Calculated properties

CrN (I4/mmm), antimony dopant on a chromium site, substituted fraction x = 1/16 by r²SCAN+rVV10 (remark: doubtful: it includes the strain energy of another functional's geometry) -> substitution energy 4.94 eV
Nb2Cr (I4/mmm) by r²SCAN -> density of states within about 0.4 eV of the Fermi level 1.063 states/eV per atom
CsK2OsO4(100) slab (I-4m2), thickness t = 12.8 Å by r²SCAN -> largest spin moment on one atom 0.457 μB
CaNi4O8 (R-3m), gold dopant on a nickel site (site 1 of 2), substituted fraction x = 1/8 by optB86b-vdW (remark: doubtful: it includes the strain energy of another functional's geometry) -> substitution energy 3.87 eV
Ba2Au2Sn(100) slab (Immm), thickness t = 9.5 Å by PBEsol -> surface energy 0.63 J/m2
In8PAs6Sb (Fmm2) by r²SCAN -> lattice constant a 8.691 Å, lattice constant b 17.36 Å, lattice constant c 12.25 Å
Ba3LaTi4O12 (P4/mmm), neutral missing barium atom (site 2 of 3), 40-site supercell by PBEsol -> density of states within about 0.4 eV of the Fermi level 0.000 states/eV per atom
SrLa2 (P-3m1) by OFR2 (remark: doubtful: it includes the strain energy of another functional's geometry) -> formation energy 0.10 eV/atom
RuPt2Ni2Al5(110) slab (P4mm), thickness t = 4.2 Å by r²SCAN -> mean distance to the nearest neighbour 2.491 Å, distance between the film's outermost nuclei 2.254 Å, shortest distance between two atoms 2.443 Å
LuCuAl(10-10) slab (P-62m), thickness t = 18.1 Å by PBEsol (remark: doubtful) -> density of states within about 0.2 eV of the Fermi level 0.535 states/eV per atom
ZrPd2P2 (P-3m1), neutral carbon interstitial, 30-atom cell, μi = μi(pure element) by PET-OMat-S (machine-learned potential) -> formation energy 2.43 eV
B2 WMo (Pm-3m), neutral W vacancy, 32-atom cell by r²SCAN -> density of states within about 0.4 eV of the Fermi level 0.521 states/eV per atom
AgAlSiTe4 (I-4) by r²SCAN -> volume 31.1 Å³/atom
K2NaRhF6(110) slab (Fm-3m), thickness t = 5.9 Å by HISS -> electron affinity 1.85 eV
HfSnS2Te2 (P3m1), neutral tin on the hafnium site, 24-atom cell, μi = μi(pure element) by MACE-MPA-0 (machine-learned potential) (remark: doubtful: it includes the strain energy of another functional's geometry) -> formation energy 3.04 eV
Cs2Mg2Zn6As5P (Fmm2) by LDA (remark: doubtful: it includes the strain energy of another functional's geometry) -> energy of mixing from CsMgZn3As3 and CsMgZn3P3 in the Pmm2 structure -1.885 meV/atom
P4N3Cl11 (R3), silicon dopant on a nitrogen site, substituted fraction x = 1/6 by r²SCAN (remark: doubtful) -> substitution energy 3.16 eV
La2O (P4/mmm) by PBEsol -> volume 22.0 Å³/atom
SiS2 (P21/c), tellurium dopant on a sulfur site (site 2 of 2), substituted fraction x = 1/24 by r²SCAN+D3(BJ) -> lattice constant a 6.286 Å, lattice constant b 7.818 Å, lattice constant c 5.916 Å, mean distance from the doped site to its 2 nearest neighbours 2.468 Å, change in volume per atom 2.960 %
ordered CdSe0.5Te0.5(010) slab (Cm), thickness t = 4.5 Å by HSE06 -> ionization potential 6.23 eV
BaMgAu (P-6m2), lanthanum dopant on a barium site, substituted fraction x = 1/8 by HSE06 (remark: doubtful: it includes the strain energy of another functional's geometry) -> substitution energy 0.05 eV
In4GaAs4Sb(010) slab (Cm), thickness t = 4.3 Å by HSE06 -> electron affinity 3.36 eV
MnRhP (Pnma), (001) surface, 10.5 Å film by HSE06 -> density of states within about 0.2 eV of the Fermi level 0.272 states/eV per atom, spin polarisation near the Fermi level 3.76 %, largest spin moment on one atom 4.064 μB
ScBi3S6 (R-3), iodine dopant on a sulfur site (site 1 of 2), dopant: I, 4.17% by HSE06 -> calculated widest gap near the Fermi level 1.935 eV, calculated gap between filled and empty levels 0.000 eV
Hf5In3 (P4/mmm), (110) surface, 4.3 Å film by r²SCAN (remark: doubtful) -> density of states within about 0.2 eV of the Fermi level 1.135 states/eV per atom
NaAgCdSe2(11-20) slab (P3m1), thickness t = 8.7 Å by PBEsol -> mean distance to the nearest neighbour 2.631 Å, distance between the film's outermost nuclei 7.736 Å, shortest distance between two atoms 2.492 Å
Y6AlSb2(10-10) slab (P-62m), thickness t = 21.2 Å by HSE06 -> work function 3.06 eV
Zn2STe (Cm), neutral H interstitial, 36-atom cell, from the pure elements by HSE06 (remark: doubtful: it includes the strain energy of another functional's geometry) -> formation energy 2.20 eV
Ta8PdPt (P-1) by revTPSS (remark: doubtful: it includes the strain energy of another functional's geometry) -> formation energy -0.17 eV/atom
La6RhCo2 (P-31m), zirconium dopant on a lanthanum site, substituted fraction x = 1/18 by PET-OMat-S (machine-learned potential) -> substitution energy 0.69 eV
Mg2SnSiP4(100) slab (I-4), thickness t = 14.5 Å by vdW-DF-cx -> calculated band gap 1.12 eV
TaCuGe2 (P4/nmm), neutral missing germanium atom (next to 4 Cu and 4 Ta), 32-atom cell, μi = μi(pure element) by PBEsol -> formation energy 1.89 eV